First-principles data

HSE03 gives Mg₇ZnS₈ (Cmmm) a calculated smallest valence-to-conduction band gap at the same k-point of 2.998 eV.

DFT (PBEsol) predicts that InAgO (P4/mmm) (remark: doubtful) has a Fermi velocity averaged over the Fermi surface of 6.509 10⁵ m/s.